DFT results

Q: What does r²SCAN give for TiNbMoAl2 in P-1?
A: The electronic DOS in a window of about ±0.2 eV centered on the Fermi energy is 0.706 states/eV per atom.

Q: What does HSE give for tetragonal PtPd2Tl in P4/mmm, no. 123 (+1.6% biaxial strain in the (001) plane)?
A: The electronic DOS in a window of about ±0.2 eV centered on the Fermi energy is 0.444 states/eV per atom and the mean Fermi speed is 6.186 10⁵ m/s.

Task: estimate the LAK result for MoTiCSi in R3m (at 3 GPa).
Answer: electronic DOS in a window of about ±0.2 eV centered on the Fermi energy 0.720 states/eV per atom and mean Fermi speed 3.650 10⁵ m/s

Q: What does optB86b-vdW give for monoclinic RuRhFe2P4 in Pm, no. 6?
A: The electronic DOS in a window of about ±0.2 eV centered on the Fermi energy is 0.461 states/eV per atom, the near-EF spin polarization is 6.10 % and the largest on-site spin moment is 0.176 Bohr magnetons.

Task: estimate the HSE result for rhombohedral AlB4NP4 in R3m, no. 160 (at 5 GPa).
Answer: electronic DOS in a window of about ±0.2 eV centered on the Fermi energy 0.128 states/eV per atom

Task: estimate the GGA-PBEsol result for monoclinic Ni3Pd3InSn in Pm, no. 6 (+2% biaxial strain in the (010) plane).
Answer: electronic DOS in a window of about ±0.2 eV centered on the Fermi energy 0.735 states/eV per atom, E(ε) − E(0) 9.052 meV atom⁻¹ and average in-plane stress (tensile positive) 4.988 GPa

Task: estimate the rVV10 result for tetragonal Nb5O2 in I4/mmm, no. 139.
Answer: electronic DOS in a window of about ±0.2 eV centered on the Fermi energy 0.670 states/eV per atom, Voigt–Reuss–Hill shear modulus 64.85 GPa, VRH Young's modulus 175.8 GPa, elastic stiffness constant C11 290.3 GPa, elastic stiffness constant C12 193.5 GPa and elastic stiffness constant C13 127.0 GPa

Task: estimate the LDA result for Mo2ZrS4Te2 in P-3m1.
Answer: electronic DOS in a window of about ±0.2 eV centered on the Fermi energy 0.247 states/eV per atom

Q: What does r²SCAN give for monoclinic CdAsP in C2, no. 5?
A: The electronic DOS in a window of about ±0.2 eV centered on the Fermi energy is 0.283 states/eV per atom.

Task: estimate the GGA-PBEsol result for tetragonal Sr2RuPd3Ga4 in P-4m2, no. 115.
Answer: electronic DOS in a window of about ±0.2 eV centered on the Fermi energy 0.443 states/eV per atom

Task: estimate the GGA-PBEsol result for Ag3Cd in Pm-3m (on the lattice of Ag3In).
Answer: electronic DOS in a window of about ±0.2 eV centered on the Fermi energy 0.270 states/eV per atom, Voigt–Reuss–Hill shear modulus 28.66 GPa, VRH Young's modulus 78.12 GPa, elastic stiffness constant C11 114.8 GPa, elastic stiffness constant C12 84.92 GPa and elastic stiffness constant C44 44.28 GPa

Task: estimate the GAM result for rhombohedral Y5SeP4 in R-3m, no. 166 (on the lattice of Sc5SeP4).
Answer: electronic DOS in a window of about ±0.2 eV centered on the Fermi energy 0.164 states/eV per atom

Q: What does LDA give for monoclinic Cu2ZnSi2 in C2/m, no. 12 (+2% biaxial strain in the (001) plane)?
A: The electronic DOS in a window of about ±0.2 eV centered on the Fermi energy is 0.322 states/eV per atom.

Task: estimate the WC result for tetragonal Na5CuN2 in I4/mmm, no. 139 (+1% uniaxial strain along [001]).
Answer: electronic DOS in a window of about ±0.2 eV centered on the Fermi energy 0.430 states/eV per atom, E(ε) − E(0) 0.801 meV atom⁻¹ and uniaxial stress (+ tensile, − compressive) 1.086 GPa

Q: What does TM give for Pd3Ni5 in Cmmm?
A: The electronic DOS in a window of about ±0.2 eV centered on the Fermi energy is 1.388 states/eV per atom, the near-EF spin polarization is -77.90 % and the largest on-site spin moment is 0.824 Bohr magnetons.

Q: What does LDA give for tetragonal Ni5Au in P4/mmm, no. 123?
A: The electronic DOS in a window of about ±0.2 eV centered on the Fermi energy is 1.628 states/eV per atom, the near-EF spin polarization is -69.41 % and the largest on-site spin moment is 0.582 Bohr magnetons.